Simulation summary

According to HSE06, near-interfacial H_i defect in an a-HfO₂/a-In₂O₃ stack (5.4 Å deep in the amorphous HfO₂ measured from interface #2, number of bonds: 1 to O for charge +1 e, 2 to Hf for charge -1 e) (remark: one site in one model; a metastable level; this method missed its lab check) has a transition level above valence band of amorphous In2O3 (0/-1) of 1.31 eV, a transition level below conduction band of amorphous In2O3 (0/-1) of 0.73 eV, a transition level above valence band of amorphous HfO2 (0/-1) of 1.34 eV and a transition level below conduction band of amorphous HfO2 (0/-1) of 4.21 eV.